First-principles data

zinc blende indium arsenide, point defect Zn_In, [defect] = 1×10²⁰ cm⁻³, q = -1, ignoring scattering from mobile carriers; PBEsol (partly with r2SCAN force constants) + T-matrix and Boltzmann transport (remark: the same calculation in r2SCAN missed its lab check on dopants that give free carriers; the defect's scattering is probably a little low; the change in the bonds probably reaches beyond the atoms calculated; the host's gap nearly or wholly closes in this functional); mean phonon-defect scattering rate from the force-constant change alone (0.5 THz) 0.013 ns⁻¹; mean phonon-defect scattering rate from the force-constant change alone (1 THz) 0.49 ns⁻¹; mean phonon-defect scattering rate from the force-constant change alone (1.5 THz) 12 ns⁻¹; mean phonon-defect scattering rate from the force-constant change alone (2 THz) 6.0 ns⁻¹